First-principles data

According to rev-vdW-DF2, hexagonal Ag2Cr3Se6Te (P-62m) has a density of states within about 0.4 eV of the Fermi energy of 0.539 states/eV per atom, a spin polarization near the Fermi level of 63.73 % and a largest local spin magnetic moment μ_spin of 0.678 μ_B.
At the GFN1-xTB (tight binding) level, a neutral W-on-Nb antisite in NbWSe4 (Pmmn) (24-atom cell) shows a density of states within about 0.4 eV of the Fermi energy of 0.463 states/eV per atom.
At the r²SCAN level, the neutral ruthenium vacancy (V_Ru) in tetragonal TiRu2Al (P4/mmm) (32-site supercell) (remark: doubtful) shows a density of states within about 0.4 eV of the Fermi energy of 0.493 states/eV per atom.
At the GGA-PBEsol level, full-Heusler Co2FeSi (remark: doubtful) shows a density of states within about 0.4 eV of the Fermi energy of 0.802 states/eV per atom and a spin polarization near the Fermi level of -49.09 %.
According to r2SCAN+rVV10, an oxygen atom occupying a carbon lattice site (O_C) in hexagonal tungsten monocarbide (P-6m2) (sublattice concentration 1/18) has a density of states within about 0.4 eV of the Fermi energy of 0.097 states/eV per atom.
At the LDA level, rhombohedral ZrTiC2 (R-3m) shows a density of states within about 0.4 eV of the Fermi energy of 0.169 states/eV per atom.
According to GGA-PBEsol, hcp zinc metal has a density of states within about 0.4 eV of the Fermi energy of 0.186 states/eV per atom.
At the GGA-PBE level, rhombohedral CdSnSeTe (R3m) shows a density of states within about 0.4 eV of the Fermi energy of 0.178 states/eV per atom.
According to GGA-PBEsol, tetragonal LaScSb (I4/mmm) has a density of states within about 0.4 eV of the Fermi energy of 1.374 states/eV per atom.
At the PBE+D3(BJ) level, trigonal Hf2SSe2Te (P3m1) (remark: doubtful) shows a density of states within about 0.4 eV of the Fermi energy of 0.192 states/eV per atom.
At the GGA-PBEsol level, monoclinic ZrTi3Si3Ge (Pm) shows a density of states within about 0.4 eV of the Fermi energy of 0.392 states/eV per atom.
According to r²SCAN, an aluminum atom occupying a nickel lattice site (Al_Ni) in cubic ScNi2 (Fd-3m) (sublattice concentration 1/16) has a density of states within about 0.4 eV of the Fermi energy of 0.716 states/eV per atom.
According to vdW-DF-cx, a neutral S vacancy (site 3 of 4) in NbMoS4 (R3m) (24-atom cell) has a density of states within about 0.4 eV of the Fermi energy of 0.476 states/eV per atom.
According to LDA, a phosphorus atom occupying a sulfur lattice site (P_S) in rhombohedral Al2CS (R3m) (dopant: P, 14.3%) has a density of states within about 0.4 eV of the Fermi energy of 0.175 states/eV per atom.
According to GGA-PBEsol, orthorhombic SrPdCdGa2 (Cmme) has a density of states within about 0.4 eV of the Fermi energy of 0.510 states/eV per atom.
At the r²SCAN level, a sulfur atom occupying a nitrogen lattice site (S_N) (next to 6 Nb) in hexagonal TaNb3N4 (P-6m2) (sublattice concentration 1/16) shows a density of states within about 0.4 eV of the Fermi energy of 0.089 states/eV per atom.